| crystal | system | theory | remark | result |
|---|---|---|---|---|
| transformation of CH3C(O)OOH plus GeH2(OH)(SiH3) into CH3COOH plus GeH2(OH)(OSiH3) under aqueous conditions | 1 mol dm⁻³ in pure water, undissociated forms, no explicit solvent | ωB97M-V/C-PCM//B3LYP-D4 | checked against only a few measurements | free energy of reaction ΔG_r (T = 25 °C) -450.5 kJ mol⁻¹ |
| aqueous reaction H2O + [Si(OH)3(OGa(OH)3)]⁻ → Si(OH)4 + [Ga(OH)4]⁻ | 1 mol dm⁻³ in pure water, undissociated forms, no explicit solvent | ωB97M-V/C-PCM//B3LYP-D4 | checked against only a few measurements | free energy of reaction ΔG_r (T = 25 °C) 24.8 kJ mol⁻¹ |
| reaction H2SO4 + Sn(OH)3(OSn(OH)3) → Sn(OH)3(OS(O)2(OH)) + Sn(OH)4 in aqueous solution | 1 mol dm⁻³ in pure water, undissociated forms, no explicit solvent | ωB97M-V/SMD//B3LYP-D4 | checked against only a few measurements | free energy of reaction ΔG_r (T = 25 °C) -23.0 kJ mol⁻¹; change in electronic energy on reaction -12.0 kJ mol⁻¹ |
| transformation of H2O plus GeF(OH)3 into HF plus Ge(OH)4 under aqueous conditions | 1 mol dm⁻³ in pure water, undissociated forms, no explicit solvent | LC-ωPBE-D3(BJ)/SMD//B3LYP-D4 | checked against only a few measurements; the continuum hydrates HF too weakly | free energy of reaction ΔG_r (T = 25 °C) 21.7 kJ mol⁻¹ |
| the aqueous reaction H2O2 + SiH2(OH)(SiH3) → H2O + SiH2(OH)(OSiH3) | undissociated molecules at 1 mol/L in pure water, no explicit solvent | ωB97M-V/SMD//B3LYP-D4 | checked against only a few measurements | free energy of reaction ΔG_r (T = 25 °C) -537.0 kJ mol⁻¹; change in electronic energy on reaction -553.7 kJ mol⁻¹ |
| aqueous reaction HF + H14OSi9 (SMILES O[Si]12[SiH2][SiH]3[SiH2][SiH]([SiH2][SiH]1[SiH2]3)[SiH2]2) → H15FOSi9 (SMILES O[Si]1(F)[SiH2][SiH]2[SiH2][SiH2][SiH2][SiH]([SiH2]2)[SiH2]1) | 1 mol dm⁻³ in pure water, undissociated forms, no explicit solvent | ωB97M-V/SMD//B3LYP-D4 | checked against only a few measurements; the continuum hydrates HF too weakly | free energy of reaction ΔG_r (T = 25 °C) -107.1 kJ mol⁻¹; change in electronic energy on reaction -138.5 kJ mol⁻¹ |
| the aqueous reaction H2O2 + Ge(OH)(GeH3)3 → H2O + Ge(OOH)(GeH3)3 | undissociated molecules at 1 mol/L in pure water, no explicit solvent | LC-ωPBE-D3(BJ)/SMD//B3LYP-D4 | checked against only a few measurements | free energy of reaction ΔG_r (T = 25 °C) 4.5 kJ mol⁻¹ |
| transformation of SiF(NHSiH3)3 plus NH3 into SiH3(NH2) plus SiF(NH2)(NHSiH3)2 under aqueous conditions | 1 mol dm⁻³ in pure water, undissociated forms, no explicit solvent | ωB97M-V/C-PCM//B3LYP-D4 | checked against only a few measurements | free energy of reaction ΔG_r (T = 25 °C) 8.8 kJ mol⁻¹ |
| the aqueous reaction HF + B(NH2)2(NHB(OH)(NH2)) → B(NH2)3 + BF(OH)(NH2) | undissociated molecules at 1 mol/L in pure water, no explicit solvent | PBE0-D3(BJ)/SMD//B3LYP-D4 | ωB97M-V favors borates' fluorination far too much, to judge by measurements; the continuum hydrates HF too weakly | free energy of reaction ΔG_r (T = 25 °C) -57.5 kJ mol⁻¹ |
| transformation of HF plus SiF3(CH2SiH3) into SiH3(CH3) plus SiF4 under aqueous conditions | 1 mol dm⁻³ in pure water, undissociated forms, no explicit solvent | PBE0-D3(BJ)/SMD//B3LYP-D4 | checked against only a few measurements; the continuum hydrates HF too weakly | free energy of reaction ΔG_r (T = 25 °C) -87.0 kJ mol⁻¹ |
| aqueous reaction H2O + H4O6Si4 (SMILES O1[SiH]2O[SiH]3O[SiH]1O[SiH](O2)O3) → H6O7Si4 (SMILES O[SiH]1O[SiH]2O[SiH](O)O[SiH](O1)O2) | 1 mol dm⁻³ in pure water, undissociated forms, no explicit solvent | ωB97M-V/SMD//B3LYP-D4 | checked against only a few measurements | free energy of reaction ΔG_r (T = 25 °C) -52.2 kJ mol⁻¹; change in electronic energy on reaction -73.0 kJ mol⁻¹ |
| transformation of H2O2 plus GeCl(OH)2(OGeH3) into GeCl(OH)2(OOH) plus GeH3(OH) under aqueous conditions | 1 mol dm⁻³ in pure water, undissociated forms, no explicit solvent | PBE0-D3(BJ)/SMD//B3LYP-D4 | checked against only a few measurements | free energy of reaction ΔG_r (T = 25 °C) 22.6 kJ mol⁻¹ |
| the aqueous reaction H2O + GaCl2(NH2)(H2O) → NH3 + GaCl2(OH)(H2O) | undissociated molecules at 1 mol/L in pure water, no explicit solvent | DLPNO-CCSD(T)/CBS//B3LYP-D4 plus ωB97M-V/SMD solvation | checked against only a few measurements | free energy of reaction ΔG_r (T = 25 °C) 50.4 kJ mol⁻¹ |
| aqueous reaction HOOCCOOH + Hf(OH)3(OHf(OH)3) → Hf(OH)3(OC(O)(C(O)(OH))) + Hf(OH)4 | 1 mol dm⁻³ in pure water, undissociated forms, no explicit solvent | LC-ωPBE-D3(BJ)/SMD//B3LYP-D4 | checked against only a few measurements | free energy of reaction ΔG_r (T = 25 °C) -5.6 kJ mol⁻¹ |
| transformation of HF plus Si(OH)3(OSiF3) into SiF4 plus Si(OH)4 under aqueous conditions | 1 mol dm⁻³ in pure water, undissociated forms, no explicit solvent | ωB97M-V/C-PCM//B3LYP-D4 | checked against only a few measurements | free energy of reaction ΔG_r (T = 25 °C) -8.7 kJ mol⁻¹ |
| the aqueous reaction HCl + Zn(OH)(OGa(OH)2(H2O))(H2O)2 → Ga(OH)3(H2O) + ZnCl(OH)(H2O)2 | undissociated molecules at 1 mol/L in pure water, no explicit solvent | DLPNO-CCSD(T)/CBS//B3LYP-D4 plus ωB97M-V/SMD solvation | checked against only a few measurements | free energy of reaction ΔG_r (T = 25 °C) -43.0 kJ mol⁻¹ |
| the aqueous reaction CH3C(O)OOH + Si(OH)3(GeH3) → CH3COOH + Si(OH)3(OGeH3) | undissociated molecules at 1 mol/L in pure water, no explicit solvent | DLPNO-CCSD(T)/CBS//B3LYP-D4 plus ωB97M-V/SMD solvation | checked against only a few measurements | free energy of reaction ΔG_r (T = 25 °C) -477.8 kJ mol⁻¹ |
| the aqueous reaction H2O + Si(SiH3)(OSiH3)3 → SiH3(OH) + Si(OH)(SiH3)(OSiH3)2 | undissociated molecules at 1 mol/L in pure water, no explicit solvent | PBE0-D3(BJ)/SMD//B3LYP-D4 | checked against only a few measurements | free energy of reaction ΔG_r (T = 25 °C) 9.0 kJ mol⁻¹ |
| the aqueous reaction H3PO4 + Ga(OH)2(OGaF(OH)(H2O))(H2O) → P(O)(OH)2(OGaF(OH)(H2O)) + Ga(OH)3(H2O) | undissociated molecules at 1 mol/L in pure water, no explicit solvent | LC-ωPBE-D3(BJ)/SMD//B3LYP-D4 | checked against only a few measurements | free energy of reaction ΔG_r (T = 25 °C) 3.1 kJ mol⁻¹ |
| transformation of HF plus SiH(GeH3)(SiH3)2 into SiF(GeH3)(SiH3)2 plus H2 under aqueous conditions | 1 mol dm⁻³ in pure water, undissociated forms, no explicit solvent | LC-ωPBE-D3(BJ)/SMD//B3LYP-D4 | checked against only a few measurements; the continuum hydrates HF too weakly | free energy of reaction ΔG_r (T = 25 °C) -61.5 kJ mol⁻¹ |
| aqueous reaction CH3COOH + Si(OH)3(OAl(OH)2(H2O)) → Al(OH)2(OC(O)(CH3))(H2O) + Si(OH)4 | 1 mol dm⁻³ in pure water, undissociated forms, no explicit solvent | PBE0-D3(BJ)/SMD//B3LYP-D4 | checked against only a few measurements | free energy of reaction ΔG_r (T = 25 °C) 5.2 kJ mol⁻¹ |
| aqueous reaction between Si(CH3)3(OSi(OH)3) and H2O yielding Si(OH)(CH3)3 plus Si(OH)4 | 1 mol dm⁻³ in pure water, undissociated forms, no explicit solvent | DLPNO-CCSD(T)/CBS//B3LYP-D4 plus ωB97M-V/SMD solvation | checked against only a few measurements | free energy of reaction ΔG_r (T = 25 °C) 6.8 kJ mol⁻¹ |
| aqueous process that converts H2O + Zn(OH)(OSn(OH)3)(H2O)2 to Sn(OH)4 + Zn(OH)2(H2O)2 | 1 mol dm⁻³ in pure water, undissociated forms, no explicit solvent | DLPNO-CCSD(T)/CBS//B3LYP-D4 plus ωB97M-V/SMD solvation | checked against only a few measurements | free energy of reaction ΔG_r (T = 25 °C) -0.9 kJ mol⁻¹ |
| transformation of Si(OH)3(OAl(OH)2(H2O)) into Al(OH)2(ONH2)(H2O) and Si(OH)4 by reaction with NH2OH under aqueous conditions | 1 mol dm⁻³ in pure water, undissociated forms, no explicit solvent | LC-ωPBE-D3(BJ)/SMD//B3LYP-D4 | checked against only a few measurements | free energy of reaction ΔG_r (T = 25 °C) -9.6 kJ mol⁻¹ |